Computed values

| Formula | Space group | System | Theory | Remark | Result |
|---|---|---|---|---|---|
| Bi2Se | P-3m1 | - | DFT-PBEsol | - | unit cell dimension a 4.168 Å; unit cell dimension c 23.98 Å |
| PtSnNbS6 | - | atomically thin sheet | DFT (LDA) | doubtful | E_vac − EF 5.24 eV |
| MoTaC2 | P-6m2 | neutral vacant tantalum site, 36-atom cell, from the pure elements | vdW-DF-C09 | doubtful: it includes the strain energy of another functional's geometry | energy of formation 5.11 eV |
| ScAl3N4 | P3m1 | (11-20) surface, 4.8 Å film | SevenNet-0+D3(BJ) (machine-learned potential) | - | E_surf 2.15 J/m2 |